Computed values

| formula | symmetry | system | functional | remark | average electron speed at the Fermi level [10⁵ m/s] |
|---|---|---|---|---|---|
| InAgAs2 | P2/m | - | r²SCAN+SOC | doubtful | 6.908 |
| HfTiRu2 | Fm-3m | +2.4% biaxial strain in the (001) plane, other dimensions held | mBEEF | doubtful | 5.002 |